- vanadium sulfide V5S8 (C2/m, no. 12), point defect Bi_V (site 1 of 3), 1/10 substitution: r²SCAN cell length a 12.16 Å, cell parameter along the b axis 6.947 Å, length of lattice vector c 8.342 Å, average bond length at the dopant site (6 nearest neighbors) 2.737 Å, change in cell volume per atom 12.73 %
- Ag2B2SSe3 (C2, no. 5), point defect Sb_Se (site 1 of 2), 1/12 substitution: r²SCAN cell length a 10.28 Å, cell parameter along the b axis 5.820 Å, length of lattice vector c 5.666 Å, average bond length at the dopant site (2 nearest neighbors) 2.287 Å, change in cell volume per atom 1.390 %